| formula | system | method | remark | result |
|---|---|---|---|---|
| polar orthorhombic (Pca21) ZrO2 with Gd on 6.25% of the cation sites, Ti on 3.12% of the cation sites and compensating vacancies on 1.56% of the O sites | stress-free, one quasi-random Zr29Gd2TiO63 cell | r2SCAN+rVV10 | - | one third of the trace of the static dielectric tensor at fixed strain 27.5; static relative permittivity ε_r along the long axis a at constant strain 21.9; ε_b at fixed strain (static) 27.6; ε_33^S (static, polar axis c) 32.8 |
| O interstitial at the (110) twin boundary of MnP-type NiSi | 1.47 solutes per nm² of boundary | r2SCAN + Landauer transport | this method missed its lab check on pure metals' clean boundaries; may not be converged | increase in resistance-area product over the clean boundary 0.53 fΩ m²; Sharvin-corrected specific resistance 1.70 fΩ m²; 1 − T̄ (T̄ = mean electron transmission probability) 50.8 %; Landauer–Büttiker conductance per unit area 0.2983 ×10¹⁵ S/m² |
| Ru(CO)₄⁻ formation from gaseous Ru(C₂H₄)(CO)₄ by electron-induced dipolar dissociation with loss of C₂H₄⁺ | - | PBE0-D3(BJ)//ωB97X-D3(BJ) | not checked against measurements | thermochemical reaction threshold ΔE(0 K) 9.52 eV |
| Cu adatom on free-standing 1H-MoS₂ monolayer with a Mo monovacancy | - | r2SCAN+rVV10 | not checked against measurements; the saddle is unconfirmed; leaving the opening costs more | penetration barrier through the sheet from the landing site 0.04 eV; permeation barrier across the sheet, referenced to the lowest-energy site 0.18 eV |
| bare W(110) | reaction HfCl4 → HfCl3* + Cl* at a full inhibitor layer of butanethiol (bound by BuSH → C4H9* + S* + ½ H2; 2.7 per nm²), less one molecule per cell,, 1.48 nm² cell, gas at 10 Pa | transition-state theory on optB88-vdW//r2SCAN+rVV10 | not checked against measurements; an unconfirmed saddle; with estimated vibrations | log₁₀ of the net reaction rate per surface site (s⁻¹) at 150 °C, side reactions ignored 4.1; log₁₀ of the net reaction rate per surface site (s⁻¹) at 250 °C, side reactions ignored 3.8; log₁₀ of the net reaction rate per surface site (s⁻¹) at 350 °C, side reactions ignored 3.3 |
| gaseous ReF2 | - | PBE0-D3(BJ) | - | energy of the quartet relative to the sextet 57.3 kJ/mol; energy of the broken-symmetry doublet relative to the sextet 83.9 kJ/mol |
| dried amorphous SiO₂ substrate with exposed, strained silicon sites and 1.4 × 10¹⁴ free OH groups per cm² | surface Si atom (bonded to 3 O, and to N of the adsorbate; 1.4 Å below the adsorbate-free surface's top heavy atom) beside reacted Mo(NMe2)4 (split into C6H18MoN3 (on O) and C2H6N (on Si)), adsorbed at an areal density of 0.69/nm² | r2SCAN ΔSCF on r2SCAN+rVV10 geometries | its lab check passed, but had no case like this; one small patch, and a learned potential made the glass; the surface is metastable, as it has a lower form; other products may be lower; less sure, as electrons probably drifted into a level that the hole pulls down | Si 2p3/2 core-level binding energy (CLBE, from the surface's pre-adsorption vacuum level, aligned to one measured peak) 108.18 eV; Si 2p3/2 relative binding energy (substrate line set to zero) -0.64 eV; final-state (screening) contribution to the Si 2p3/2 binding energy shift from the substrate line -0.29 eV |
| amorphous In-Ga-Zn oxide (In:Ga:Zn = 3:1:1) | Ga atom (neighbours O at 1.86, 1.93, 1.96 and 2.04 Å; nearest metal Zn at 2.90 Å; 1.7 Å from the defect) at an O vacancy (charge +1; the missing O was bonded to 3 In and 1 Ga; nearest metals Ga at 1.7 Å, In at 2.2 Å, In at 2.5 Å, In at 2.9 Å and In at 3.4 Å) | LAK on r2SCAN geometries | not checked against measurements; a learned potential made the glass; the isotropic part lacks core polarization; this form is never the stable one in HSE06 | A_iso(⁶⁹Ga) 774 MHz; ⁶⁹Ga principal hyperfine coupling (smallest in magnitude) 730 MHz; intermediate-magnitude principal component of the gallium-69 hyperfine interaction 733 MHz; principal ⁶⁹Ga HFCC (largest in magnitude) 859 MHz |